Computed values

Within PBEsol, CeRh2B2C (100) in I4/mmm (3.8 Å thick film) (remark: doubtful: the average over energy may be far from the value at the Fermi level itself, and can even change the other way) is found to have a N(E) within ~0.2 eV of E_F of 1.801 states/eV per atom.
Within r2SCAN+SOC, PdAg2GaF6 (110) in P-1 (6.5 Å thick film) is found to have a N(E) within ~0.2 eV of E_F of 0.396 states/eV per atom.
Within HSE12s, Au2Cu3InSn6 (11-20) in R-3 (3.7 Å thick film) (remark: doubtful) is found to have a N(E) within ~0.2 eV of E_F of 0.256 states/eV per atom.
The (100) surface of LaIr2GeP in P4/nmm (4.1 Å film) was studied in r2SCAN+SOC (remark: doubtful), where its N(E) within ~0.2 eV of E_F equals 0.663 states/eV per atom.
NiCu3 in Pmmn was studied in HSE12s, where its N(E) within ~0.2 eV of E_F equals 0.245 states/eV per atom.
Within r2SCAN, the (100) surface of V9Mo in C2/m (12.2 Å film) is found to have a N(E) within ~0.2 eV of E_F of 1.676 states/eV per atom.
Within PBEsol, LaFe (11-20) in R-3m (7.9 Å thick film) is found to have a N(E) within ~0.2 eV of E_F of 1.143 states/eV per atom, a near-E_F spin polarization of -3.74 % and a largest local magnetic moment (spin contribution) of 1.273 μB.
Within PBEsol, FeCo2Ni in P4mm is found to have a N(E) within ~0.2 eV of E_F of 0.850 states/eV per atom, an average Fermi velocity of 3.420 10⁵ m/s, a near-E_F spin polarization of -51.41 %, a Hill shear modulus of 105.9 GPa, an E_VRH of 274.0 GPa and a single-crystal elastic constant C11 of 406.9 GPa.